Crystal	Space group	System	Method	Remark	Result	measured
ZnC6H2O4N2·2H2O	P-1, No. 2	V(C), site 2i at 0.09 0.88 0.38, in equilibrium with the phases into which the crystal would decompose	r2SCAN+rVV10 with HSE06 band edges	-	formation energy with Fermi level in mid gap 0.12 eV	-
La2O2S3Sn	Pnma, No. 62	(011)-oriented surface, top layer La, then S	DFT (r2SCAN)	-	surface energy 0.66 J/m²	-
Ag2AlF7Zn weberite	-	(110)-oriented surface, top layer a half layer of F, then F and F, from the bulk band edges	DFT (r2SCAN)	-	electron affinity 4.67 eV	-
HgMg2Se4Zn	I-42m, No. 121	Mg(Zn), in the growth that favours it most	r2SCAN+rVV10 with HSE06 band edges	-	formation energy with Fermi level in mid gap 0.01 eV	-
GaHfPd	P-62c, No. 190	(11-22)-oriented surface, top layer Pd, then HfPd	DFT (r2SCAN)	-	work function 4.15 eV	-
Zr5Pb3Sb	P63/mcm	(0001) surface, ending in half a plane of Zr2Sb over Zr3Pb3	DFT (r2SCAN)	-	tensile surface stress averaged over directions 1.1 N/m	-
CW2	Pnnm, No. 58	(100)-oriented surface, top layer a half layer of C, then W	DFT (r2SCAN)	-	outer atoms move out from slab middle (C) -0.25 Å	-
SnPO3F	P21/c	(10-2) surface, ending in F (out of OF) over O (out of OF) and O, from the bulk band edges	r2SCAN+rVV10	-	ionization potential 6.97 eV	-
AlB6O18Sr6Y	R-3, No. 148	F(O), site 18f at 0.01 0.26 0.2	DD-RSH-CAM	further charges may be stable	transition level above valence band (+1/-1) 6.86 eV; transition level below conduction band (+1/-1) 2.03 eV	-
AlN	F-43m, No. 216	Mg(Al)	DD-RSH-CAM	further charges may be stable	transition level above valence band (0/-1) 1.58 eV; transition level below conduction band (0/-1) 3.98 eV	AlN (P63mc): defect level above the valence band 530 meV (for Mg, acceptor, approximate); AlN (wurtzite, P63mc): defect level above the valence band 510 meV (for Mg, acceptor activation energy)
ferroselite (FeSe2)	-	S(Se)	r2SCAN with HSE06 band edges	-	zero phonon line (electron capture at charge +1) 1.26 eV; relaxation energy (electron capture at charge +1) 0.17 eV; mean phonon energy (electron capture at charge +1) 33 meV; lower bound on the Huang Rhys factor (electron capture at charge +1) 5.2; classical barrier to nonradiative capture (electron capture at charge +1) 1.76 eV; emission peak if radiative (electron capture at charge +1) 1.09 eV	-
monoclinic HfO2	-	(Ca(Hf)–Lu(Hf)) defect complex	hybrid DFT (HSE06)	the host may rearrange around Ca_Hf–Lu_Hf(-1)	transition level above valence band (-1/-3) 1.62 eV; transition level below conduction band (-1/-3) 4.06 eV	-
BaBi2	P21/m	(001) surface, ending in half a plane of Ba over Bi	r2SCAN+rVV10	-	mean surface energy 0.69 J/m²; mean tensile surface stress averaged over directions 0.1 N/m	-
B2FeRh5Sc2	P4/mbm, No. 127	(110)-oriented surface, top layer ScRh2, then B	DFT (r2SCAN)	-	work function 4.32 eV	-
SbO(AsO4)	P212121	N on O's site, site 4a at 0.19 0.02 0.81, in the growth that favours it most	r2SCAN with HSE06 band edges	further charges may be stable	formation energy with Fermi level at valence band top (charge 0) 4.01 eV; formation energy with Fermi level at valence band top (charge -1) 6.72 eV	-
O6RhSbSr2	P21/c, No. 14	O(i), in the growth that favours it most	r2SCAN with HSE06 band edges	further charges may be stable	formation energy with Fermi level in mid gap 3.33 eV	-
AlS5Sr2Y	Cmc21, No. 36	(100)-oriented surface, top layer AlS5Sr2Y, then AlS5Sr2Y	DFT (r2SCAN)	-	filled surface states above valence top 0.46 eV; tensile surface stress averaged over directions -0.1 N/m	-
B5O12Tm3	Pmna, No. 53	Si(B), site 4h at 0 0.46 0.85	DD-RSH-CAM	4f levels left out	transition level above valence band (+1/-1) 7.69 eV; transition level below conduction band (+1/-1) 1.25 eV	-
Cu2CdSiTeS3	Cm	(111) surface, ending in S over Si, from the bulk band edges	DFT (r2SCAN)	-	electron affinity 4.08 eV	-
GaP	-	Co migration by the interstitial mechanism, zinc-blende, charge +1, unpaired electrons: 2	DFT (r2SCAN)	-	migration barrier (in all three dimensions) 0.59 eV	-
BaMgTe2	Pnma, No. 62	H(i)	hybrid DFT (HSE06)	-	transition level above valence band (+1/-1) 0.85 eV; transition level below conduction band (+1/-1) 1.10 eV	-
RuAsSe	P21	Ru vacancy, site 2a at 0.22 0.5 0.96, in the growth that favours it most	r2SCAN with HSE06 band edges	further charges may be stable	formation energy with Fermi level at valence band top (charge +2) 1.99 eV; formation energy with Fermi level at valence band top (charge 0) 1.90 eV; formation energy with Fermi level at valence band top (charge -1) 2.72 eV; formation energy with Fermi level at valence band top (charge -2) 3.68 eV	-
Mg6GaGe2	Immm	(001) surface, ending in Mg2Ge over Mg2Ga	DFT (r2SCAN)	-	surface energy 0.81 J/m²	-
monoclinic ZrO2	P21/c	Pt on Zr's site	DD-RSH-CAM	-	transition level above valence band (+1/0) 1.67 eV; transition level below conduction band (+1/0) 4.61 eV; transition level above valence band (0/-2) 3.38 eV; transition level below conduction band (0/-2) 2.90 eV; transition level above valence band (-2/-4) 5.21 eV; transition level below conduction band (-2/-4) 1.06 eV	-